| Compound | System | Theory | Remark | Binding energy (positive if bound) relative to interstitial H 4.8 Å into the Al0.25Ga0.75N (Fermi level at the VBM of Al0.25Ga0.75N) [eV] | Binding energy (positive if bound) relative to interstitial H 4.8 Å into the Al0.25Ga0.75N (Fermi level at mid-gap of Al0.25Ga0.75N) [eV] | Binding energy (positive if bound) relative to interstitial H 4.8 Å into the Al0.25Ga0.75N (Fermi level at the CBM of Al0.25Ga0.75N) [eV] |
|---|---|---|---|---|---|---|
| N dangling bond (backed by three Ga) with added H near the interface of SiO2 on the polar faces of Al0.25Ga0.75N | 1.1 Å deep in Al₀.₂₅Ga₀.₇₅N, interface 2, N-face (0001̄) Al₀.₂₅Ga₀.₇₅N/SiO₂ | r2SCAN | one site in one model; a lower structure may be missing; not checked against measurements | 1.76 | 3.21 | 2.15 |